HSEsol gives tetragonal TaNb2Mn3 (P4/mmm) a lowest zone-center optical phonon frequency (negative if imaginary) of 103.1 cm⁻¹. PBEsol gives hexagonal Y2ScGa6 (P6/mmm) a lowest zone-center optical phonon frequency (negative if imaginary) of 25.99 cm⁻¹. r2SCAN predicts that BeCdPb2Bi4 (I-4) has a lowest zone-center optical phonon frequency (negative if imaginary) of 24.12 cm⁻¹. PET-OMAD-S (machine-learned potential) gives rhombohedral HfV2C2 (R-3m) a lowest zone-center optical phonon frequency (negative if imaginary) of 158.7 cm⁻¹.